Compound; Case; Method; Remark; Fundamental frequency in the Morse oscillator model [cm⁻¹]
hydroxylated m-HfO₂(1̄11) (2.3 terminal OH and 2.3 μ-OH per nm²); band of the O-H stretch of weakly hydrogen-bonded OH bonded to Al and Hf (one mode per cell) at the reacting site after the step O-H* + AlEt3 → O-AlEt2* + C2H6, 1.3 nm² supercell; r²SCAN+rVV10; "such values missed their lab check in r2SCAN+rVV10; the product may have lower forms; rough for a hydrogen-bonded group"; 3522